Calculated properties

| Formula | Symmetry | System | Theory | Remark | net magnetic moment of the simulation cell (spin only) [μB] |
|---|---|---|---|---|---|
| ordered In0.25Ga0.25Al0.5P | R3m, #160 | neutral missing aluminum atom (site 2 of 2), supercell of 32 atoms | DFT-LDA | doubtful | 0.999 |